* Sc2Ni2Si (C2/c), (010) facet, 5.0 Å film: vdW-DF3-opt2 density of states within about 0.2 eV of the Fermi level 0.843 states/eV per atom
* TaNbAgS4 (P3m1): HSE03+SOC density of states within about 0.2 eV of the Fermi level 0.332 states/eV per atom
* VNi (P4/mmm): optB86b-vdW density of states within about 0.2 eV of the Fermi level 0.924 states/eV per atom, mean Fermi velocity 3.649 10⁵ m/s
* Ti2TaMn (P4/mmm), (110) facet, 12.6 Å film: GGA-PBEsol density of states within about 0.2 eV of the Fermi level 1.024 states/eV per atom
* Hf2NiCu3Al2 (P3m1), (11-20) facet, 6.2 Å film: vdW-DF density of states within about 0.2 eV of the Fermi level 0.707 states/eV per atom
* Zr3Ag5, slab cut parallel to the (110) plane, about 7 Å thick: GGA-PBEsol density of states within about 0.2 eV of the Fermi level 0.788 states/eV per atom
* PtAg (R-3m): r2SCAN+rVV10 density of states within about 0.2 eV of the Fermi level 0.611 states/eV per atom, mean Fermi velocity 5.845 10⁵ m/s
* Li2PtAl (F-43m), (110) facet, 8.5 Å film: HSE12s density of states within about 0.2 eV of the Fermi level 0.320 states/eV per atom
* TaMoN (P4/nmm), (101) surface, 5.7 Å film: optB88-vdW density of states within about 0.2 eV of the Fermi level 0.759 states/eV per atom
* Cr4Al, slab cut parallel to the (110) plane, about 9 Å thick ({310} on the underlying cubic axes), with V for the outermost Cr: SOGGA density of states within about 0.2 eV of the Fermi level 0.829 states/eV per atom
* ZrPd2Si2 (Cmc2_1), (010) facet, 16.8 Å film: r²SCAN density of states within about 0.2 eV of the Fermi level 0.458 states/eV per atom
* Ni4ZnO5 (Immm), (001) surface, 14.6 Å film: GGA-PBEsol (remark: not the ground state; doubtful: the cells may be in different spin or electronic states, so their differences needn't come from the stated change) density of states within about 0.2 eV of the Fermi level 0.538 states/eV per atom, spin polarisation near the Fermi level -46.21 %, largest spin moment on one atom 1.486 μB
* Ti5CuAl4 (P4/mmm): MS-B86bl density of states within about 0.2 eV of the Fermi level 0.805 states/eV per atom
* CoNi2Cu (P4/mmm), (110) facet, 3.5 Å film: HSE12s (remark: doubtful: the cells may be in different spin or electronic states, so their differences needn't come from the stated change) density of states within about 0.2 eV of the Fermi level 0.168 states/eV per atom, spin polarisation near the Fermi level -3.79 %, largest spin moment on one atom 2.471 μB
* V3S4 (C2/m), (110) surface, 6.1 Å film: GGA-PBEsol (remark: not the ground state) density of states within about 0.2 eV of the Fermi level 0.623 states/eV per atom, spin polarisation near the Fermi level 25.52 %, largest spin moment on one atom 1.105 μB
* Ta8Nb (I4/mmm): r²SCAN density of states within about 0.2 eV of the Fermi level 1.327 states/eV per atom